When the reaction Al(hfac)Cl2* → Al(hfac)Cl* + Cl* on Al/Cu-terminated η2-CuAl(001) (axes b < c < a) (hfac: hexafluoroacetylacetonate) is calculated with r²SCAN+rVV10//rev-vdW-DF2 (remark: this method puts whole depositions too far uphill), the reaction energy for separately adsorbed reactants and products is -0.27 eV.
When O interstitial in amorphous In-Ga-Zn-O (In:Ga:Zn = 2:1:2) (where the defect of charge 0 is a peroxide species, each O coordinated to Zn and In, the first at 2.00 and 2.14 Å, the second at 1.93 and 2.27 Å, respectively) is calculated with HISS (remark: a learned potential made the glass; not checked against measurements, and a related check on crystals missed; a single hole may be bound too weakly; one site in one model; includes a lasting rearrangement of the glass), the (-1/-2) level's depth below the conduction band minimum is 1.06 eV and the (-1/-2) level relative to the valence band maximum is 2.17 eV.
We ran hybrid DFT (HSE06) on substitutional Zr in carbon (C) in Fd-3m (charge -1, spin 1/2, about D2d symmetry, nucleus: C with 3 C at 1.48 to 1.49 Å and 1 Zr at 1.93 Å, 1.93 Å from the atom with the most spin, mean of 4 alike) and found that its smallest-magnitude principal value of the ¹³C hyperfine tensor is -8.58 MHz, its intermediate-magnitude principal value of the ¹³C hyperfine tensor is -9.16 MHz, its ¹³C hyperfine principal value A_zz (largest in magnitude) is -10.5 MHz and its core contribution to A_iso(¹³C) is 1.92 MHz.
When a Si-for-B substitution paired with a N vacancy defect in h-boron nitride in P63/mmc (at the measured lattice, charge +1, spin 1/2, about C2 symmetry, nucleus: Si with 2 N at 1.71 Å, part of the defect, 2.21 Å from the atom with the most spin) is calculated with DD-PBE0 on HSE06 geometries, the spin density integrated over the atom's Voronoi cell is 0.168 electrons.
When Ge segregated at the Σ9 (114)[1-10] symmetric tilt grain boundary in fcc Rh (one segregated atom for every 1.23 nm² of boundary) is calculated with DFT (r2SCAN) (remark: not checked against measurements; the host has moments that may be an artifact; the fracture surfaces are metastable), the solute segregation energy at the as-cleaved fracture surface, no redistribution to more stable sites, relative to a substitutional site in bulk Rh (negative means attraction to the surface) is -1.43 eV.
We ran r²SCAN+rVV10 on the band of the symmetric Hf-Cl stretch of Cl bonded to Hf (mixed with the skeletal bend at Hf bonded to three Cl and three O; one mode per cell) at the reacting site after the step Ta-O-H* + HfCl4 → Ta-O-HfCl3* + HCl (earlier: TaCl5 binds at O-H and loses Cl as HCl, then H2O replaces the grafted group's Cl with OH, releasing HCl (four times)) on α-cristobalite SiO2(101) with 4.9 single silanols per nm² (1.6 nm² cell) (remark: not checked against measurements; the product may have lower forms; less sure, as it couples to atoms that were held) and found that its surface-normal component of the infrared intensity per cell is 2.9 km/mol.
We ran r²SCAN+rVV10 on rev-vdW-DF2 geometries on an ordered monolayer of the phosphonic acid C18H39O3P (R-PO(OH)2 → RPO3H* + H*, R = octadecyl, H* on a surface anion) on bare β-Ga2O3(010) (2.91 molecules per nm², 2 per cell) (remark: not checked against measurements; the uncoated surface has a lower, rebuilt form; protons moved, so the layer isn't quite the equation's product; includes a rearrangement of the surface) and found that its monolayer formation energy per molecule from the uncoated substrate and the vapor (negative values favorable) is -5.61 eV.
When an interstitial Pd atom in ordered ZnSe0.25S0.75 in P-43m (chemically ordered alloy, elemental reservoirs (Δμ_i = 0 for all species)) is calculated with r²SCAN with HSE06 band edges (remark: a lower state may be missing; not checked against measurements), the formation energy (E_F = E_g/2) is 1.77 eV and the energetically most favorable charge state, Fermi level halfway between VBM and CBM is 0.00 e.
When Ni(iPr-amd)2 adsorbed on Al-terminated NiAl(100) (iPr-amd: N,N'-diisopropylacetamidinate) is calculated with rev-vdW-DF2 (remark: an adsorbed state has a lower form, perhaps behind a barrier; some starts fell apart, so it may be short-lived), the longest C–C bond in the adsorbed species is 1.54 Å, the longest nickel-nitrogen bond length in the adsorbate is 1.96 Å and the longest carbon-nitrogen bond length in the adsorbate is 1.47 Å.
When a Sc-for-Al substitution paired with a Zr-for-Al substitution in w-aluminum nitride (charge -1, spin 1, about Cs symmetry, nucleus: Zr with 5 N at 2.09 to 2.71 Å, part of the defect and with the most spin) is calculated with DD-PBE0 on HSE06 geometries (remark: hardly checked against measurements for such a metal; the orbital term is left out, and may be large; the isotropic part lacks core polarization), the axial hyperfine parameter b of ⁹¹Zr (defined by A∥ = a + 2b) is -6.88 MHz.
We ran hybrid DFT (HSE06) on an Ag-for-Si substitution in beta-silicon carbide (3C polytype, charge 0, spin 3/2, about Td symmetry, nucleus: C with 4 Si at 1.88 to 1.89 Å, 4.78 Å from the atom with the most spin, mean of 12 alike) and found that its isotropic ¹³C hyperfine coupling constant is 4.91 MHz, its dipolar ¹³C hyperfine coupling constant T (A∥ = a_iso + 2T) is 1.40 MHz, its spin density integrated over the atom's Voronoi cell is 0.037 electrons, its spin-up minus spin-down s occupation in the atom's PAW sphere is 0.003 electrons and its integrated p spin density inside the atomic PAW sphere is 0.021 electrons.
When oxygen vacancy near the HfSiO4/Si(001) interface (0.7 Å deep in amorphous HfSiO4, measured from interface 2, the lower (001) face of Si, at a site with 2 Hf and 1 Si nearest neighbours) is calculated with hybrid DFT (HSE06) (remark: one site in one model), the net spin magnetic moment in charge state +2 is 0.00 Bohr magnetons and the smallest Hf-Hf interatomic distance across the vacant site (charge state +2) is 3.24 Å.
We ran r²SCAN+rVV10 on rev-vdW-DF2 geometries on an ordered monolayer of the phosphonic acid C4H11O3P (R-PO(OH)2 → RPO3H* + H*, R = butyl, H* on a surface anion) on clean (1-102) facet of α-phase Al2O3 (remark: not checked against measurements; a small difference, which magnifies errors; at one density or more, protons moved, so the layer isn't quite the equation's product) and found that its incremental reaction energy per added molecule (2.74 → 4.11 nm⁻², negative if exothermic) is -4.5 eV.
When the splitting of surface-bound SiHCl3 into surface-bound SiHCl2 and Cl on the Co/Si-terminated (100) face of CoSi already carrying 4.3 PF3 adsorbates per square nanometer (simulation cell of 1.17 nm² in the surface plane) is calculated with r²SCAN+rVV10//rev-vdW-DF2 (remark: the same calculation in rev-vdW-DF2 missed its lab check on clean surfaces' barriers; the saddle has no imaginary mode on a rigid slab; an earlier saddle may be higher; the slab's lower magnetic state isn't used), the activation energy of the reverse reaction from the separately adsorbed products is 1.84 eV and the TS energy vs. gas-phase reactant is 0.48 eV.
When hexagonal wurtzite-phase CdSe, space group P6₃mc (No. 186), with Br on 6.25% of the Se sites (1.1×10^21 cm^-3) (without spin-orbit coupling, r2SCAN+rVV10 cell size and shape kept as before doping, periodically spaced neutral dopants) is calculated with TASK on r²SCAN geometries (remark: the same calculation in HSE06 missed its lab check), the BM shift (undoped host, RBA, same electron density n) is 1.403 eV, the m*_e,opt of the undoped host in the RBA at matched carrier density is 0.474 m₀ and the bare plasma frequency ω_p of the pristine host under rigid-band n-type doping to the same carrier density is 1.79 eV.
When a Nb-for-As substitution in monoclinic arsenic selenide (4e Wyckoff site, 3 Se neighbours, mean distance 2.43 Å) is calculated with DD-RSH-CAM, the 0–0 transition energy for electron capture starting from charge state +1 is 1.28 eV, the relaxation energy for electron capture in charge state +1 is 0.29 eV, the average phonon energy for electron capture in charge state +1 is 19 meV, the configuration-coordinate crossing-point barrier for electron capture by the +1 charge state is 0.86 eV, the peak emission energy E_em for electron capture at charge +1 (if radiative) is 0.99 eV and the full width at half maximum of the emission band at room temperature for electron capture at charge +1 is 0.29 eV.